Simulation summary

1. Y-Sc-Ga compound YScGa [P4/nmm], Sm-for-Y substitution, 1 in 8: HISS spin polarisation near the Fermi level 46.36 %, largest spin moment on one atom 5.288 μB
2. Ga4BP5 [R3m]: r²SCAN+SOC (remark: doubtful: it includes the strain energy of another functional's geometry) formation energy -0.4 eV/atom
3. Pb3SnO6 (lead tin oxide) [R-3]: r2SCAN formation energy -1.3 eV/atom
4. NiF3, (11-20) film, about 10 Å thick, with Cl for the outermost F: HSE06 electron affinity 6.6 eV
5. Sr2Cu [I4/mmm], (101) surface, 11.0 Å film: LDA work function 2.7 eV
6. NiAs-type barium monoxide [P63/mmc], (10-10)-oriented surface, 16.2 Å film: HSE06 (remark: doubtful) electron affinity 0.6 eV [observed: BaO (Fm-3m): electron affinity = 0.6 eV (approximate, oxide cathode, photoemission and absorption thresholds)]
7. BaTi4S8 (barium titanium sulfide) [R-3m]: HSE12s elastic constant C33 64.96 GPa, elastic constant C44 15.80 GPa, Poisson's ratio (Hill average) 0.245
8. Ta5Se2 (tantalum selenide), neutral Se vacancy in a sheet, 28-atom cell: AM05 density of states within about 0.4 eV of the Fermi level 0.643 states/eV per atom
9. Mn-Ni-Zn compound MnNi2Zn [Fm-3m]: r2SCAN magnetic moment 1.3 μB/atom
10. barium titanium oxide (BaTiO3) [C2221], Bi-for-Ba substitution (site 1 of 2), 1 in 6: PBEsol substitution energy 5.3 eV
11. MgZn3O4 [Pm], N substituting for O (site 4 of 4), 25% N: PBEsol lattice constant a 5.257 Å, lattice constant b 3.200 Å, lattice constant c 5.646 Å, mean distance from the doped site to its 4 nearest neighbours 1.977 Å, change in volume per atom 0.108 %
12. purple plague (AuAl2), Hf-for-Au substitution, 1 in 16: BEEF-vdW (remark: doubtful) density of states within about 0.4 eV of the Fermi level 0.314 states/eV per atom
13. Ta-Rh-Al compound TaRh2Al [I4/mmm], (100)-oriented surface, 4.0 Å film: LDA work function 4.8 eV
14. Ti-Ni-Al compound Ti5Ni6Al [Immm], (001)-oriented surface, 12.0 Å film: r2SCAN density of states within about 0.2 eV of the Fermi level 1.126 states/eV per atom
15. In4Sn3O12 (indium tin oxide) [P1], Mg-for-In substitution (site 3 of 4), 1 in 8: r²SCAN+D3(BJ) net spin moment of the cell 1 μB, largest spin moment on one atom 0.436 μB
16. Ti-Au-Zn compound TiAuZn2, slab model of the (110) surface, about 9 Å thick, with Mg for the outermost Zn: vdW-DF2 work function 4.3 eV
17. Al3As2Sb [Pmn21]: r²SCAN+rVV10 (remark: doubtful: it includes the strain energy of another functional's geometry) formation energy -0.5 eV/atom
18. Sc-Ni-Pt-Au compound ScNi3PtAu [R3m]: MACE-MPA-0 (machine-learned potential) (remark: doubtful: the cell and its end members may not have kept one structure) energy of mixing from ScNi4Au and ScPt4Au in the F-43m structure -44.78 meV/atom
19. GaAl4P2Sb3 [Imm2], neutral Ga-on-Al antisite (next to 1 P and 3 Sb), 30-atom cell, from the pure elements: PBEsol formation energy 0.1 eV
20. V3SnO8 (vanadium tin oxide) [P1], Ga-for-vanadium substitution (site 3 of 3), 1 in 9: SOGGA (remark: doubtful) calculated widest gap near the Fermi level 1.757 eV
21. Ca4Al2N (calcium aluminum nitride) [I41/amd], (110)-oriented surface, 5.1 Å film: HSE06 calculated band gap 0.0 eV
22. Au-Cu-Zn compound AuCuZn2 [Pmmn], (100)-oriented surface, 11.0 Å film: r2SCAN work function 4.7 eV
23. PtV2Se6 (platinum vanadium selenide) [C2/m], neutral Se vacancy (next to 3 V), 27-atom cell: vdW-DF-cx density of states within about 0.4 eV of the Fermi level 0.460 states/eV per atom, spin polarisation near the Fermi level 48.40 %, net spin moment of the cell 7.933 μB, largest spin moment on one atom 1.486 μB
24. Zr-Ti-Ir compound ZrTi4Ir [C2/m], (100)-oriented surface, 8.1 Å film: r2SCAN work function 3.5 eV
25. Ca-Y-Ir-Ga compound CaYIr2Ga [C2], neutral Ir vacancy, 35-atom cell, from the pure elements: optPBE-vdW (remark: doubtful: it includes the strain energy of another functional's geometry) formation energy 1.8 eV
26. C40 chromium disilicide, S-for-Si substitution, 1 in 18: r2SCAN lattice constant a 4.381 Å, lattice constant c 6.339 Å, mean distance from the doped site to its 10 nearest neighbours 2.524 Å, change in volume per atom 0.986 %
27. In3PSb2 [P-3m1], neutral In interstitial, 24-atom cell, from the pure elements: r²SCAN+SOC (remark: doubtful: it includes the strain energy of another functional's geometry) formation energy 1.2 eV
28. In6Ga2As7Sb [Cm], neutral Sb-on-In antisite (site 3 of 6), 48-atom cell: PBEsol (remark: doubtful) net spin moment of the cell 0.338 μB, largest spin moment on one atom 0.030 μB
29. CoAlCl6 (cobalt aluminum chloride) [C2], two-dimensional (2D) nanosheet, 2 layers: GW (G0W0 from r²SCAN) calculated smallest direct gap 4.467 eV
30. HfZrNi2Ge4 (hafnium zirconium nickel germanide) [P4mm], Pt-for-Ni substitution, 1 in 8: PBEsol density of states within about 0.4 eV of the Fermi level 0.600 states/eV per atom
31. Mg2Cd3S3Te2 [Cm], Sb-for-S substitution (site 2 of 3), 1 in 9: PET-OMat-S+D3(BJ) (machine-learned potential) substitution energy 2.2 eV
32. Hf-Fe-Sn compound Hf2Fe3Sn [P63/mmc]: WC density of states within about 0.4 eV of the Fermi level 0.671 states/eV per atom, spin polarisation near the Fermi level -7.24 %, largest spin moment on one atom 1.735 μB